Calculated properties

[a collision-limit estimate on r2SCAN-D4//PBE0-D3(BJ) with Lindemann falloff] the gas-phase reaction CuCl → Cu + Cl (remark: not checked against measurements): log10 of the upper limit to the rate constant in s⁻¹ at 300 °C in 100 Pa of N2 = -26.8
[a collision-limit estimate on ωB97M-V//PBE0-D3(BJ) with Lindemann falloff] gas-phase reaction Al(Me-amd)I2 → Al(CH3NC(CH3)NCH2)I2 + H, Me-amd: N,N'-dimethylacetamidinate (remark: not checked against measurements): log10 of the upper limit to the rate constant in s⁻¹ at 300 °C in 100 Pa of N2 = -17.6